Calculated properties

According to r2SCAN+rVV10 on rescaled r2SCAN geometries, B trapped at a vacancy in Pt [Fm-3m] (vacancies in equilibrium, under 1 bar each of B2H6 and H2, if no compound forms) (remark: not checked against measurements; run without spin, though r2SCAN would give the crystal moments; beyond the dilute limit, so only a formal value) has a log₁₀ ceq (dissolved B atoms per host atom, T = 100 °C) of 5.3, a log₁₀ ceq (dissolved B atoms per host atom, T = 400 °C) of 5.6 and a log₁₀ ceq (dissolved B atoms per host atom, T = 800 °C) of 5.9.
At the HSE level, an interstitial H atom near the interface of a SiO2 layer on Si(110) (site in a-SiO2 at 5.2 Å from interface no. 2, bound to 1 O in the +1 state and to 1 Si in the -1 state) (remark: one site in one model; one charge is only metastable; this method missed its lab check) shows an Et − Ev (+1/-1), Si of 1.15 eV, a trap level depth Ec − Et for the +1/-1 transition, relative to Ec of silicon of -0.02 eV, a Fermi level above the amorphous SiO2 VBM at which charge states +1 and -1 have equal formation energy of 4.74 eV and a thermodynamic transition level (+1/-1), energy below the conduction band minimum of amorphous SiO2 of 2.73 eV.
At the DD-PBE0 on HSE06 geometries level, the C_i defect in zinc-blende SiGe [F-43m, no. 216] (an ordered alloy, charge +1, spin 1/2, about C2v symmetry, nucleus: Ge with 1 C at 1.88 Å and 2 Si at 2.33 Å, 1.88 Å from the atom with the most spin) (remark: sensitive to the k-mesh; rough, as it's sensitive to the k-mesh; the isotropic part lacks core polarization) shows an a_iso(⁷³Ge) of 8.48 MHz and a ⁷³Ge axial hyperfine parameter b (defined by A∥ = a + 2b) of 0.21 MHz.
At the HSE06 ΔSCF on r2SCAN geometries level, Va_O-C_O in alpha-aluminum(III) oxide (charge +2, atom: O with 1 C at 1.75 Å and 4 Al at 1.85 to 2.24 Å, 1.7 Å from the defect) (remark: such values missed their lab check) shows a ΔEB(O 1s) relative to the perfect crystal of 1.80 eV.
At the r2SCAN+rVV10//rev-vdW-DF2 level, SiCl2 on Si-terminated MnP-type RhSi(011), axes b < a < c (remark: the same calculation in rev-vdW-DF2 missed its lab check on binding energies) shows a harmonic Gibbs free energy of adsorption at 10 Pa and 200 °C of -1.79 eV, a harmonic Gibbs free energy of adsorption at 10 Pa and 300 °C of -1.53 eV and a harmonic Gibbs free energy of adsorption at 10 Pa and 400 °C of -1.28 eV.
According to ωB97M-V//ωB97X-D3(BJ), the dissociative (e,2e) ionization of gas-phase YH2(NH2) to NH2⁺ and neutral YH2 (remark: not checked against measurements) has a 0 K thermochemical threshold energy of 15.52 eV.
According to r²SCAN, an O atom (bonded to 2 Ga and 1 Zn; 3.64 Å from the defect) at interstitial H (charge -1; as H on metal; nearest metals Zn at 1.7 Å, Ga at 1.9 Å, Ga at 2.5 Å, Ga at 2.8 Å and Zn at 3.1 Å) in amorphous In-Ga-Zn oxide (In:Ga:Zn = 1:2:1) (remark: not checked against measurements; a learned potential made the glass; usually not the lowest form at this charge; includes a lasting rearrangement of the glass; without the cell's charged background, about 0.2 eV higher per unit of positive charge; with the core hole its sign may differ) has an O 1s binding energy shift without final-state effects, relative to the O average in the defect-free film of -0.19 eV and an initial-state chemical shift of the O 1s XPS binding energy from the same atom's defect-free value of -0.02 eV.
At the B2GP-PLYP-D3(BJ)//ωB97X-D3(BJ) level, the dissociative (e,2e) ionization of gas-phase ZnF(OH) to OH⁺ and neutral ZnF (remark: not checked against measurements) shows a 0 K thermochemical threshold energy of 17.03 eV.
According to r2SCAN+rVV10//rev-vdW-DF2, the dissociation of adsorbed CH3OH into adsorbed CH3O and H on CH2CHCH2-precovered Rh(111) (3.0 CH2CHCH2 per nm²) (slab cell with a surface area of 1.01 nm²) (remark: the same calculation in rev-vdW-DF2 missed its lab check on clean surfaces' barriers; the slab's lower magnetic state isn't used) has an activation energy from the adsorbed reactant of 0.60 eV and a reverse activation energy relative to the separately adsorbed products of 0.97 eV.
At the HSE level, the Ti_i defect in tetragonal hafnium(IV) oxide [P4_2/nmc, no. 137] (μi = μi(pure element) for every species) (remark: a lower state may be missing; a hybrid suits this metal reservoir poorly; not checked against measurements) shows a defect formation energy at the valence band maximum (q = 0) of 3.29 eV.
At the transition-state theory on r2SCAN+rVV10 level, the reaction OH* + BuSH → SBu* + H2O (BuSH = butanethiol) on O-terminated TiN(111) with 1 ML O on the sites of the next N layer and H on 1/3 of the O atoms (A = 0.93 nm², P = 10 Pa) (remark: this method missed its lab check on sticking probabilities) shows an Arrhenius Ea of the reaction from the adsorbed state at 250 °C of 3.00 eV, a log10 of the prefactor of the reaction from the adsorbed state in s⁻¹ at 250 °C of 12.2, a log10(k/s⁻¹) from the adsorbed state at 250 °C of -16.8, a lg(k_rev/s⁻¹), T = 250 °C of -9.1 and a log10 of the reactive sticking coefficient at 250 °C of -27.1.
According to ωB97X-D3(BJ), gaseous CHF2CH2 (name: 2,2-difluoroethyl radical) has a C–C distance of 1.478 Å, a shortest C–H bond of 1.081 Å, a length of the longest C–H bond of 1.094 Å, a shortest C–F bond of 1.366 Å and a length of the longest C–F bond of 1.379 Å.